[r²SCAN] YAlIrO6 (No. 163), at 600 kelvin: phonon frequency at which cumulative κ_lat reaches 50% of the total = 71 cm⁻¹, phonon frequency at which cumulative κ_lat reaches 90% of the total = 172 cm⁻¹
[r²SCAN] zinc monoarsenide (No. 2), at 300 kelvin: phonon frequency at which cumulative κ_lat reaches 50% of the total = 47 cm⁻¹, phonon frequency at which cumulative κ_lat reaches 90% of the total = 126 cm⁻¹
[r²SCAN] La2SeSF2 (No. 99), at 600 kelvin: phonon frequency at which cumulative κ_lat reaches 50% of the total = 59 cm⁻¹, phonon frequency at which cumulative κ_lat reaches 90% of the total = 145 cm⁻¹
[r2SCAN+U] Mg14ZnNiO16 (No. 123), at 300 kelvin: phonon frequency at which cumulative κ_lat reaches 50% of the total = 70 cm⁻¹, phonon frequency at which cumulative κ_lat reaches 90% of the total = 330 cm⁻¹
[r2SCAN+U+rVV10] O1-cobalt dioxide, at 600 kelvin: phonon frequency at which cumulative κ_lat reaches 50% of the total = 152 cm⁻¹, phonon frequency at which cumulative κ_lat reaches 90% of the total = 353 cm⁻¹
[r2SCAN+rVV10] Sr2ZnSbN (No. 11), at 300 kelvin: phonon frequency at which cumulative κ_lat reaches 50% of the total = 50 cm⁻¹, phonon frequency at which cumulative κ_lat reaches 90% of the total = 103 cm⁻¹
[r2SCAN+rVV10] CuGaBrCl3 (P1), at 300 K: phonon frequency at which cumulative κ_lat reaches 50% of the total = 27 cm⁻¹, phonon frequency at which cumulative κ_lat reaches 90% of the total = 44 cm⁻¹
[r2SCAN+rVV10] Sr3Bi2Te2S4 (R-3m), at 600 K: phonon frequency at which cumulative κ_lat reaches 50% of the total = 36 cm⁻¹, phonon frequency at which cumulative κ_lat reaches 90% of the total = 111 cm⁻¹
[r²SCAN] ZnGaAlSe4 (No. 82), at 600 kelvin: phonon frequency at which cumulative κ_lat reaches 50% of the total = 42 cm⁻¹, phonon frequency at which cumulative κ_lat reaches 90% of the total = 72 cm⁻¹
[r²SCAN] Y3Al5S12 (No. 230), at 600 kelvin: phonon frequency at which cumulative κ_lat reaches 50% of the total = 41 cm⁻¹, phonon frequency at which cumulative κ_lat reaches 90% of the total = 164 cm⁻¹
[r²SCAN] 4H-barium ruthenate, at 600 kelvin: phonon frequency at which cumulative κ_lat reaches 50% of the total = 65 cm⁻¹, phonon frequency at which cumulative κ_lat reaches 90% of the total = 249 cm⁻¹
[r²SCAN] copper(II) molybdate-III, at 600 kelvin: phonon frequency at which cumulative κ_lat reaches 50% of the total = 70 cm⁻¹, phonon frequency at which cumulative κ_lat reaches 90% of the total = 322 cm⁻¹
[r²SCAN] Hf3SiO8 (P-43m), at 300 K: phonon frequency at which cumulative κ_lat reaches 50% of the total = 73 cm⁻¹, phonon frequency at which cumulative κ_lat reaches 90% of the total = 305 cm⁻¹
[r2SCAN+rVV10] SrYAgTe3 (No. 62), at 300 kelvin: phonon frequency at which cumulative κ_lat reaches 50% of the total = 26 cm⁻¹, phonon frequency at which cumulative κ_lat reaches 90% of the total = 95 cm⁻¹
[r2SCAN+U] Li2MnSiO4 (Pmn21), at 600 K: phonon frequency at which cumulative κ_lat reaches 50% of the total = 71 cm⁻¹, phonon frequency at which cumulative κ_lat reaches 90% of the total = 204 cm⁻¹
[r²SCAN] Ba2Mn2OSe2F2 (No. 139), at 300 kelvin: phonon frequency at which cumulative κ_lat reaches 50% of the total = 59 cm⁻¹, phonon frequency at which cumulative κ_lat reaches 90% of the total = 208 cm⁻¹
[r²SCAN] M'-type terbium tantalate, at 600 kelvin: phonon frequency at which cumulative κ_lat reaches 50% of the total = 68 cm⁻¹, phonon frequency at which cumulative κ_lat reaches 90% of the total = 371 cm⁻¹
[r²SCAN] potassium holmium tungstate (No. 15), at 300 kelvin: phonon frequency at which cumulative κ_lat reaches 50% of the total = 55 cm⁻¹, phonon frequency at which cumulative κ_lat reaches 90% of the total = 319 cm⁻¹
[r2SCAN+rVV10] CmHBr2 (No. 194), at 300 kelvin: phonon frequency at which cumulative κ_lat reaches 50% of the total = 54 cm⁻¹, phonon frequency at which cumulative κ_lat reaches 90% of the total = 97 cm⁻¹
[r2SCAN+rVV10] KNiPS4 (P42/mnm), at 300 K: phonon frequency at which cumulative κ_lat reaches 50% of the total = 67 cm⁻¹, phonon frequency at which cumulative κ_lat reaches 90% of the total = 233 cm⁻¹
[r2SCAN+rVV10] Cd2ZnTe3 (No. 9), at 300 kelvin: phonon frequency at which cumulative κ_lat reaches 50% of the total = 23 cm⁻¹, phonon frequency at which cumulative κ_lat reaches 90% of the total = 63 cm⁻¹
[r²SCAN] Mg6MnSe8 (No. 225), at 300 kelvin: phonon frequency at which cumulative κ_lat reaches 50% of the total = 56 cm⁻¹, phonon frequency at which cumulative κ_lat reaches 90% of the total = 147 cm⁻¹
[r²SCAN] Ca3HfZr2N6 (No. 12), at 300 kelvin: phonon frequency at which cumulative κ_lat reaches 50% of the total = 93 cm⁻¹, phonon frequency at which cumulative κ_lat reaches 90% of the total = 311 cm⁻¹
[r²SCAN] ScOF (P21/c), at 600 K: phonon frequency at which cumulative κ_lat reaches 50% of the total = 108 cm⁻¹, phonon frequency at which cumulative κ_lat reaches 90% of the total = 394 cm⁻¹
[r2SCAN+U] Ca2FeSbO6 (No. 14), at 300 kelvin: phonon frequency at which cumulative κ_lat reaches 50% of the total = 85 cm⁻¹, phonon frequency at which cumulative κ_lat reaches 90% of the total = 206 cm⁻¹
[r2SCAN+rVV10] In4Se3S (No. 186), at 300 kelvin: phonon frequency at which cumulative κ_lat reaches 50% of the total = 43 cm⁻¹, phonon frequency at which cumulative κ_lat reaches 90% of the total = 78 cm⁻¹
[r2SCAN+rVV10] SrCd2As2 (P-3m1), at 300 K: phonon frequency at which cumulative κ_lat reaches 50% of the total = 40 cm⁻¹, phonon frequency at which cumulative κ_lat reaches 90% of the total = 77 cm⁻¹
[r2SCAN+rVV10] tetragonal CsAuBr3 perovskite (No. 139), at 300 kelvin: phonon frequency at which cumulative κ_lat reaches 50% of the total = 25 cm⁻¹, phonon frequency at which cumulative κ_lat reaches 90% of the total = 147 cm⁻¹
[r²SCAN] AgMg2GaS4 (I-42m), at 300 K: phonon frequency at which cumulative κ_lat reaches 50% of the total = 33 cm⁻¹, phonon frequency at which cumulative κ_lat reaches 90% of the total = 144 cm⁻¹
[r2SCAN+rVV10] SrZnCl4 (No. 88), at 300 kelvin: phonon frequency at which cumulative κ_lat reaches 50% of the total = 37 cm⁻¹, phonon frequency at which cumulative κ_lat reaches 90% of the total = 116 cm⁻¹
[r²SCAN] Ba3Al(BO3)3 (No. 148), at 300 kelvin: phonon frequency at which cumulative κ_lat reaches 50% of the total = 54 cm⁻¹, phonon frequency at which cumulative κ_lat reaches 90% of the total = 150 cm⁻¹
[r²SCAN] MgGaCrS4 (No. 74), at 600 kelvin: phonon frequency at which cumulative κ_lat reaches 50% of the total = 49 cm⁻¹, phonon frequency at which cumulative κ_lat reaches 90% of the total = 160 cm⁻¹